{"compound": "low-density amorphous InGaZnO₄ (5.24 g/cm³)", "system": "O atom (of those within 4 Å) whose 1s level changes most at an O vacancy (charge 0)", "method": "r2SCAN", "remark": "such values missed their lab check; a learned potential made the glass; some sites aren't minima in HSE06; some sites include a lasting rearrangement of the glass", "average of abs(C_Q) for oxygen-17 over the 8 sites where it is bound to 1 In, 1 Ga and 1 Zn [MHz]": 4.58}
{"compound": "a-Ga-Zn-O (cation ratio Ga:Zn = 1:5)", "system": "O atom (of those within 4 Å) whose 1s level changes most at an O vacancy holding one H (charge +1)", "method": "HSE06 on r2SCAN geometries", "remark": "such values missed their lab check; a learned potential made the glass; some sites include a lasting rearrangement of the glass", "mean abs(C_Q) of ¹⁷O over 22 sites [MHz]": 4.07, "smallest absolute ¹⁷O quadrupole coupling constant C_Q among 22 sites [MHz]": 1.77, "¹⁷O NMR quadrupolar coupling magnitude abs(C_Q), highest of 22 sites [MHz]": 6.31, "1σ dispersion in the magnitude of C_Q (e²qQ/h) for ¹⁷O over 22 sites [MHz]": 1.30, "average absolute ¹⁷O quadrupole coupling constant C_Q for the 7 sites where O is bonded to 1 Ga and 2 Zn [MHz]": 5.25, "average absolute ¹⁷O quadrupole coupling constant C_Q for the 7 sites where O is bonded to 1 Ga and 3 Zn [MHz]": 2.97}
{"compound": "amorphous Ga-Zn oxide (Ga:Zn = 1:2)", "system": "O atom (of those within 4 Å) whose 1s level changes most at an O vacancy (charge +2)", "method": "LAK on r2SCAN geometries", "remark": "such values missed their lab check; a learned potential made the glass; most sites include a lasting rearrangement of the glass", "mean abs(C_Q) of ¹⁷O over 31 sites [MHz]": 3.75, "smallest absolute ¹⁷O quadrupole coupling constant C_Q among 31 sites [MHz]": 1.48, "¹⁷O NMR quadrupolar coupling magnitude abs(C_Q), highest of 31 sites [MHz]": 5.98, "1σ dispersion in the magnitude of C_Q (e²qQ/h) for ¹⁷O over 31 sites [MHz]": 1.27, "average absolute ¹⁷O quadrupole coupling constant C_Q for the 5 sites where O is bonded to 2 Ga and 1 Zn [MHz]": 5.36, "average absolute ¹⁷O quadrupole coupling constant C_Q for the 4 sites where O is bonded to 2 Ga and 2 Zn [MHz]": 2.93}